Computed values

When BaCaZnSb2 (Cmc21) is calculated with r²SCAN+rVV10, the rms displacement at 298 K (Ba, a) is 0.105 Å, the rms displacement at 298 K (Ba, b) is 0.102 Å, the rms displacement at 298 K (Ba, c) is 0.138 Å, the rms displacement at 298 K (Ca, a) is 0.101 Å, the rms displacement at 298 K (Ca, b) is 0.118 Å and the rms displacement at 298 K (Ca, c) is 0.098 Å. When SnAl₄O₇ (Pmn2₁) is calculated with DFT (r2SCAN), the rms displacement at 298 K (O, a) is 0.092 Å, the rms displacement at 298 K (O, b) is 0.096 Å and the rms displacement at 298 K (O, c) is 0.096 Å. We ran DFT (r2SCAN) on Hf₃Ca₂S₈ (C2/m) and found that its rms displacement at 298 K (S, a) is 0.098 Å, its rms displacement at 298 K (S, b) is 0.098 Å and its rms displacement at 298 K (S, c) is 0.103 Å. We ran DFT (r2SCAN) on RhSrBaO₃ (C2/m) and found that its rms displacement at 298 K (Ba, a) is 0.077 Å, its rms displacement at 298 K (Ba, b) is 0.085 Å, its rms displacement at 298 K (Ba, c) is 0.082 Å, its rms displacement at 298 K (Sr, a) is 0.076 Å, its rms displacement at 298 K (Sr, b) is 0.082 Å and its rms displacement at 298 K (Sr, c) is 0.080 Å. We ran DFT (r2SCAN) on Sr₁₀P₆O₂₄S (P3̄) and found that its rms displacement at 298 K (Sr, c) is 0.082 Å, its rms displacement at 298 K (Sr, perpendicular to c) is 0.098 Å, its rms displacement at 298 K (P, c) is 0.076 Å, its rms displacement at 298 K (P, perpendicular to c) is 0.079 Å, its rms displacement at 298 K (O, c) is 0.110 Å and its rms displacement at 298 K (O, perpendicular to c) is 0.119 Å. We ran DFT (r2SCAN) on wurtzite zinc selenide (P6₃mc) and found that its rms displacement at 298 K (Zn, c) is 0.111 Å, its rms displacement at 298 K (Zn, perpendicular to c) is 0.112 Å, its rms displacement at 298 K (Se, c) is 0.093 Å and its rms displacement at 298 K (Se, perpendicular to c) is 0.097 Å. When SrGa₂S₄ (strontium thiogallate) (Cccm) is calculated with DFT (r2SCAN), the rms displacement at 298 K (S, a) is 0.096 Å, the rms displacement at 298 K (S, b) is 0.107 Å and the rms displacement at 298 K (S, c) is 0.105 Å. We ran r²SCAN+rVV10 on α-zirconium nitride bromide and found that its rms displacement at 298 K (Zr, a) is 0.064 Å, its rms displacement at 298 K (Zr, b) is 0.065 Å, its rms displacement at 298 K (Zr, c) is 0.098 Å, its rms displacement at 298 K (N, a) is 0.068 Å, its rms displacement at 298 K (N, b) is 0.065 Å and its rms displacement at 298 K (N, c) is 0.111 Å. We ran DFT (r2SCAN) on TlMoO₆P (Fddd) and found that its rms displacement at 298 K (P, a) is 0.081 Å, its rms displacement at 298 K (P, b) is 0.090 Å, its rms displacement at 298 K (P, c) is 0.078 Å, its rms displacement at 298 K (O, a) is 0.131 Å, its rms displacement at 298 K (O, b) is 0.127 Å and its rms displacement at 298 K (O, c) is 0.121 Å. We ran r²SCAN+U on WCrBa₂O₆ (I4/mmm) and found that its rms displacement at 298 K (O, c) is 0.099 Å and its rms displacement at 298 K (O, perpendicular to c) is 0.089 Å. When Sr₆InCrB₆O₁₈ (R3̄) is calculated with r²SCAN+U, the rms displacement at 298 K (B, c) is 0.071 Å, the rms displacement at 298 K (B, perpendicular to c) is 0.076 Å, the rms displacement at 298 K (O, c) is 0.081 Å and the rms displacement at 298 K (O, perpendicular to c) is 0.090 Å. When SrCaGa4O8 (Imm2) is calculated with DFT (r2SCAN), the rms displacement at 298 K (Ga, a) is 0.085 Å, the rms displacement at 298 K (Ga, b) is 0.074 Å, the rms displacement at 298 K (Ga, c) is 0.076 Å, the rms displacement at 298 K (O, a) is 0.115 Å, the rms displacement at 298 K (O, b) is 0.113 Å and the rms displacement at 298 K (O, c) is 0.101 Å. When lepidocrocite (iron oxyhydroxide) (Cmc2₁) is calculated with r²SCAN+U+rVV10, the rms displacement at 298 K (Fe, a) is 0.070 Å, the rms displacement at 298 K (Fe, b) is 0.081 Å, the rms displacement at 298 K (Fe, c) is 0.064 Å, the rms displacement at 298 K (O, a) is 0.082 Å, the rms displacement at 298 K (O, b) is 0.083 Å and the rms displacement at 298 K (O, c) is 0.078 Å. When U₃LiO₈ (Amm2) is calculated with r²SCAN+U, the rms displacement at 298 K (Li, a) is 0.106 Å, the rms displacement at 298 K (Li, b) is 0.106 Å, the rms displacement at 298 K (Li, c) is 0.122 Å, the rms displacement at 298 K (U, a) is 0.054 Å, the rms displacement at 298 K (U, b) is 0.062 Å and the rms displacement at 298 K (U, c) is 0.062 Å. We ran r²SCAN+rVV10 on Mg(ClO₃)₂·2H₂O (P2₁/c) and found that its rms displacement at 298 K (Cl, a) is 0.124 Å, its rms displacement at 298 K (Cl, b) is 0.123 Å, its rms displacement at 298 K (Cl, c) is 0.108 Å, its rms displacement at 298 K (O, a) is 0.145 Å, its rms displacement at 298 K (O, b) is 0.156 Å and its rms displacement at 298 K (O, c) is 0.136 Å. When AuRbBr₃ (C2/m) is calculated with r²SCAN+rVV10, the rms displacement at 298 K (Rb, a) is 0.198 Å, the rms displacement at 298 K (Rb, b) is 0.217 Å, the rms displacement at 298 K (Rb, c) is 0.232 Å, the rms displacement at 298 K (Au, a) is 0.145 Å, the rms displacement at 298 K (Au, b) is 0.146 Å and the rms displacement at 298 K (Au, c) is 0.149 Å.